DFT-PBE run on Sr2Co4AsSb3 (Amm2) finished: cell parameter a = 6.122 Å, unit cell dimension b = 6.111 Å, lattice constant c = 11.02 Å
DFT (LDA) run on Ba2IrO4 (I4/mmm), +1.5% uniaxial strain along [100] finished: lowest optical-branch frequency at the BZ center (negative for an imaginary mode) = 98.26 cm^-1
DFT-PBE run on rhombohedral ordered CdSe0.5Te0.5 (#160), -2% biaxial strain parallel to (0001) finished: cell parameter a = 4.442 Å, lattice constant c = 22.56 Å, calculated density = 5.575 g cm⁻³, average nearest-neighbor distance ⟨dNN⟩ = 2.713 Å, smallest first-neighbour distance of cadmium = 2.671 Å, maximum first-shell bond length around cadmium = 2.855 Å
SevenNet-l3i5 (machine-learned potential) run on Sc4PO4Cl (C2/m) (remark: without LO-TO splitting) finished: ω_max(Γ) = 593 cm^-1
CHGNet 0.3.0+D3(BJ) (machine-learned potential) run on GeSi3O8 (Pmmm), -1.5% uniaxial strain along [001], other dimensions held finished: strain energy = 3.088 meV per atom, σ_uniaxial (tensile > 0) = -8.284 GPa
DFT (LDA) run on monoclinic ordered In0.125Ga0.875P0.625As0.375 (#8) (remark: doubtful: it includes the strain energy of another functional's geometry) finished: ΔEf = -0.3 eV/atom
DFT (LDA) run on orthorhombic CuAlTe2 (#38) finished: D(E) averaged from about 0.2 eV below to about 0.2 eV above EF = 0.248 states/eV per atom, average band velocity magnitude at EF = 8.723 10⁵ m/s
LAK run on tetragonal Pb3ZrTi2O9 (#99) finished: atomic volume = 14 Å³ per atom